Calculated properties

Substitutional Zr on the Al site in wurtzite AlN (charge state +1) was studied in r2SCAN, where its on-site force constant of Zr along the softest direction equals 25.3 eV/Å², its intermediate principal on-site spring constant k$_{mid}$ of zirconium equals 32.3 eV/Å² and its Zr self-force constant along the stiffest principal axis equals 32.3 eV/Å².

monoclinic O$_{2}$Zr (P2$_{1}$/c) was studied in HSE06, where its on-site force constant of Zr along the softest direction equals 21.7 eV/Å², its intermediate principal on-site spring constant k$_{mid}$ of zirconium equals 23.5 eV/Å² and its Zr self-force constant along the stiffest principal axis equals 23.9 eV/Å².